First-principles data

MgGaCrO4 [P4122] by r2SCAN+U => net magnetic moment μ 0.0 Bohr magnetons per atom
Ag2PbGaF8 (silver lead gallium fluoride) [P2/m, #10] by r²SCAN => net magnetic moment μ 0.0 Bohr magnetons per atom
Cr2TiO5 [Cmcm] by r2SCAN+U => net magnetic moment μ 0.8 Bohr magnetons per atom
Ni12GaSn3 intermetallic [P4/mmm, #123] by r²SCAN => net magnetic moment μ 0.1 Bohr magnetons per atom